First-principles data

Crystal & Symmetry & Theory & Result \\
\hline
CaLa$_2$GeCl$_4$ & P-3m1, no. 164 & an optimally tuned hybrid (PBE-based) & optimally tuned short-range exact-exchange fraction 13.8 %; ⟨r²⟩ − ⟨r⟩² of the Wannier function used for tuning 6.67 Å² \\
Sc$_2$Ni$_3$Si & P6$_3$/mmc, no. 194 & DFT (r2SCAN) & net magnetic moment μ 0.00 μB per atom \\